{"formula": "Sn3AsTe2", "sg": "P-3m1", "xc": "a learned potential", "relative energy of the lowest competing CSP structure (this crystal = 0, both MLIP-relaxed) [meV per atom]": 10}